Calculated properties

When the neutral C interstitial in rhombohedral AlRu4Nb2Ti (R-3m, rhombohedral) (32-atom supercell) is calculated with DFT-r2SCAN, the average DOS within approximately ±0.4 eV of the Fermi level is 0.356 states/eV per atom.
When a neutral native Ag interstitial in monoclinic Zn6Ag6Sr (C2/m, monoclinic) (26-atom supercell) is calculated with DFT-PBEsol, the average DOS within approximately ±0.4 eV of the Fermi level is 0.307 states/eV per atom.
When β1-Cu3Al (Fm-3m) is calculated with DFT (LDA), the average DOS within approximately ±0.4 eV of the Fermi level is 0.262 states/eV per atom.
When tetragonal Co3MoTi4 (P4/mmm, tetragonal) is calculated with DFT-PBEsol, the average DOS within approximately ±0.4 eV of the Fermi level is 1.004 states/eV per atom.
When Pb replacing Sn (site 2 of 3) in orthorhombic Sn4Ir3RhCa2 (C222, orthorhombic) (1 of 12 replaced) is calculated with DFT-HSE06, the average DOS within approximately ±0.4 eV of the Fermi level is 0.391 states/eV per atom.
When a neutral W vacancy in WMn2 (Fd-3m) (24-atom cell) is calculated with DFT-HSE06, the average DOS within approximately ±0.4 eV of the Fermi level is 0.783 states/eV per atom.
We ran vdW-DF3-opt1 on a neutral Nb-on-Te antisite in Nb3Te2 (I4/mmm) (25-atom cell) and found that its average DOS within approximately ±0.4 eV of the Fermi level is 0.681 states/eV per atom.
When YLu2AlLa12O4 (Pmm2) is calculated with DFT-HSE06, the average DOS within approximately ±0.4 eV of the Fermi level is 0.733 states/eV per atom.
When Ti substituting for Pt in CoPt3 (Pm-3m) (1 in 24) is calculated with rMS-RPBEl (remark: doubtful: the cells may be in different spin or electronic states, so their differences needn't come from the stated change), the average DOS within approximately ±0.4 eV of the Fermi level is 0.829 states/eV per atom, the spin polarization near the Fermi level is -27.17 %, the net magnetic moment of the simulation cell (spin only) is 20.9 Bohr magnetons and the maximum local spin moment is 2.204 Bohr magnetons.
We ran r²SCAN+rVV10+SOC on Cd replacing Pt in L12 InPt3 (Pm-3m, cubic) (1 of 24 replaced) and found that its average DOS within approximately ±0.4 eV of the Fermi level is 0.572 states/eV per atom.
When cubic Ir6Sc2B (Fm-3m, cubic) is calculated with DFT-PBEsol, the average DOS within approximately ±0.4 eV of the Fermi level is 0.492 states/eV per atom, the G_Hill is 146.5 GPa, the modulus of elasticity (Hill average) is 373.0 GPa, the elastic stiffness c11 is 454.3 GPa, the elastic stiffness c12 is 183.5 GPa and the elastic stiffness c44 is 154.4 GPa.
When Sr2Ru3O8 (C2/m) is calculated with DFT-PBEsol, the average DOS within approximately ±0.4 eV of the Fermi level is 0.698 states/eV per atom, the spin polarization near the Fermi level is -10.60 % and the maximum local spin moment is 0.649 Bohr magnetons.
We ran DFT-PBEsol on a neutral Co vacancy in CsCl-type CoZr (32-atom supercell) (remark: not the ground state) and found that its average DOS within approximately ±0.4 eV of the Fermi level is 1.069 states/eV per atom, its spin polarization near the Fermi level is 1.36 %, its net magnetic moment of the simulation cell (spin only) is 6.185 Bohr magnetons and its maximum local spin moment is 0.797 Bohr magnetons.
We ran DFT (LDA) on cubic BiCu4Ag (F-43m, cubic) (remark: doubtful) and found that its average DOS within approximately ±0.4 eV of the Fermi level is 0.231 states/eV per atom.
We ran DFT-r2SCAN on N replacing C in rhombohedral GaTi2C (R3m, rhombohedral) (1 of 7 replaced) and found that its average DOS within approximately ±0.4 eV of the Fermi level is 0.375 states/eV per atom.
When triclinic Ni2Cu4Pd (P-1, triclinic) is calculated with DFT-r2SCAN, the average DOS within approximately ±0.4 eV of the Fermi level is 0.872 states/eV per atom.
When Pb replacing Zr in rhombohedral NbZrHf2N4 (R-3m, rhombohedral) (1 of 4 replaced) is calculated with DFT-PBEsol, the average DOS within approximately ±0.4 eV of the Fermi level is 0.338 states/eV per atom.
We ran SOGGA on hexagonal MoZrHfN3 (P63mc, hexagonal) and found that its average DOS within approximately ±0.4 eV of the Fermi level is 0.463 states/eV per atom.
When Pd5InSe (P4/mmm) is calculated with LAK, the average DOS within approximately ±0.4 eV of the Fermi level is 0.394 states/eV per atom.
When monoclinic ordered In0.5Al0.5S (C2/m, monoclinic) is calculated with optB86b-vdW, the average DOS within approximately ±0.4 eV of the Fermi level is 0.071 states/eV per atom.
We ran DFT-HSE06 on a neutral Ta vacancy (site 1 of 2) in trigonal WTaC (P-3m1, trigonal) (48-atom supercell) and found that its average DOS within approximately ±0.4 eV of the Fermi level is 0.325 states/eV per atom.
We ran TASK on neutral antisite Pt on the Al sublattice in rhombohedral Al2PtSr (R-3m, rhombohedral) (32-atom supercell) and found that its average DOS within approximately ±0.4 eV of the Fermi level is 0.424 states/eV per atom.
When monoclinic ordered Sn0.1875Ge0.0625Si0.75 (Cm, monoclinic) is calculated with DFT (LDA), the average DOS within approximately ±0.4 eV of the Fermi level is 0.131 states/eV per atom.
When a neutral Cu vacancy in NiCuAl4 (P-3m1) (24-atom cell) is calculated with DFT (LDA), the average DOS within approximately ±0.4 eV of the Fermi level is 0.402 states/eV per atom.